[LDA] SrRh2Sn2 (#139), (101) surface, 4.1 Å thick layer (remark: doubtful: it includes the strain energy of another functional's geometry): surface formation energy = 1.39 J/m2
[HSE06] Cs2MgCl4 (#139), (100) surface, 7.6 Å thick layer: surface formation energy = 0.19 J/m2
[r2SCAN] Bi2InS4I (#12), (010) surface, 3.9 Å thick layer: surface formation energy = 0.17 J/m2
[r2SCAN+SOC] TlAuI6 (#12), (100) surface, 21.6 Å thick layer (remark: doubtful: it includes the strain energy of another functional's geometry): surface formation energy = 0.15 J/m2
[PET-OMat-S (machine-learned potential)] IrCo7Ni2 (#12), (100) surface, 18.7 Å thick layer: surface formation energy = 2.52 J/m2
[PBEsol] Ta2WMo2 (#42), (010) surface, 6.8 Å thick layer: surface formation energy = 3.10 J/m2
[r2SCAN] VCr8 (I4/mmm), (100) surface, 12.7 Å film (remark: doubtful: a missing or small moment may come from starting with too little spin, or none): surface formation energy = 4.10 J/m2
[PBEsol] ordered Ta0.625Nb0.375 (#123), (110) surface, 7.0 Å thick layer: surface formation energy = 2.49 J/m2
[r2SCAN] MnAg3S4 (#121), (100) surface, 8.4 Å thick layer: surface formation energy = 0.42 J/m2
[BLYP] LuNiAl2 (#63), (001) surface, 13.5 Å thick layer (remark: doubtful: it includes the strain energy of another functional's geometry): surface formation energy = 1.37 J/m2
[PET-OMat-S (machine-learned potential)] Sc2Au4ZnGa (R-3m), (11-20) surface, 11.5 Å film: surface formation energy = 0.92 J/m2
[optPBE-vdW] La3NiIn3Ge2 (P-62m), (10-10) surface, 6.5 Å film (remark: doubtful: it includes the strain energy of another functional's geometry): surface formation energy = 0.91 J/m2
[HISS+SOC] CaMgLaAg (P4mm), (110) surface, 5.3 Å film (remark: doubtful: it includes the strain energy of another functional's geometry): surface formation energy = 0.70 J/m2
[PBEsol] güggenite (MgCu2O3), (010) surface, 18.7 Å thick layer: surface formation energy = 1.42 J/m2
[PET-MAD-S 1.6 (machine-learned potential)] BiF2Cl (#63), (001) surface, 7.2 Å thick layer: surface formation energy = 0.34 J/m2
[optPBE-vdW] BaIn2Ir4Sn4 (#121), (001) surface, 9.6 Å thick layer (remark: doubtful: it includes the strain energy of another functional's geometry): surface formation energy = 1.22 J/m2